Simulation summary

According to r2SCAN, MoMnFeAl [F-43m] has an energy of formation of -0.11 eV per atom.
At the r2SCAN level, Nb3Ni20B6 [Fm-3m] shows a reflectance (450 nm) of 56 %, a reflectance (550 nm) of 57 %, a reflectance (633 nm) of 63 % and a reflectance (650 nm) of 63 %.
At the r2SCAN level, LaRhPdSn2 [P4/nmm] shows an elastic constant (C11) of 154 GPa, an elastic constant (C12) of 74.4 GPa, an elastic constant (C13) of 95.5 GPa, an elastic constant (C33) of 146 GPa, an elastic constant (C44) of 42.2 GPa and an elastic constant (C66) of 44.2 GPa.
At the r2SCAN+U level, Mg2MnVO6 [P1] shows a nearest neighbours (V–O) of 1.77 Å, a nearest neighbours (Mn–O) of 1.85 Å and a nearest neighbours (Mg–O) of 2.00 Å.
According to r2SCAN, FePd6Sb [P4/mmm] has a states at the Fermi level of 0.38 per eV per atom.
At the r2SCAN shifted to the HSE06 gap level, Ba2LaTaO6 [P21/c] shows a refractive index at long wavelengths of 2.02, an electronic permittivity of 4.07, a refractive index at 589 nm of 2.06, a birefringence at long wavelengths of 0.018, a birefringence at 589 nm of 0.019 and a Abbe number of 36.
According to r2SCAN, CrNi3As4 [P2/m] has a states at the Fermi level per eV per atom of its element (Cr 3d) of 0.62, a states at the Fermi level per eV per atom of its element (Ni 3d) of 0.44, a states at the Fermi level per eV per atom of its element (As 4s) of 0.047 and a states at the Fermi level per eV per atom of its element (As 4p) of 0.31.
According to r2SCAN + spin-orbit coupling, Cs3Tl3PbCl8 [R-3m] has a valence spin splitting of 0.00 meV, a valence spin splitting coefficient α of 0.00 eV Å, a conduction spin splitting of 0.00 meV and a conduction spin splitting coefficient α of 0.00 eV Å.